Simulation summary

ordered La3In0.5Ga0.5 (space group P-6m2), under 3 GPa; r²SCAN; density of states N(E) averaged over approximately EF ± 0.2 eV 1.114 states/eV per atom
PbCO3 (lead(II) carbonate) (space group R32); HSE; computed bandgap energy 4.49 eV; vs measured: PbCO3 (Pnma): band gap = 4.4 eV
BaMg2LaFe (space group P4/mmm), +2% biaxial strain in the (001) plane; PBEsol+DMFT; computed bandgap energy 0.00 eV
ordered SrSe0.25Te0.75 (space group Cmmm); r²SCAN; mean atomic volume 36.0 Å^3/atom
YbHg2P2 (space group P-3m1); HSE; elastic tensor component C44 17.83 GPa; Voigt-Reuss-Hill Poisson ratio ν_VRH 0.288; aggregate compressional wave velocity VP 3.227 km s⁻¹; shear sound speed (polycrystalline) 1.761 km s⁻¹; θD^el 206.6 K
Al3Ag3Co2 (space group P4/mmm), under 5 GPa; SCAN+rVV10; magnetic moment 0.26 μB per atom
Zr3Pt (space group Cmcm); r²SCAN (remark: without LO-TO splitting); highest-frequency Γ mode without LO–TO splitting 213 cm^-1
Zn2Cd5S6Se (space group R3m), -2% uniaxial deformation along [0001]; r²SCAN; a 4.106 angstrom; c-axis length 69.05 angstrom; density 4.764 g/cm³; mean nearest-neighbor separation 2.454 angstrom; shortest Zn–neighbor distance in the first coordination shell 2.310 angstrom; longest Zn–neighbour distance in the first coordination sphere 2.484 angstrom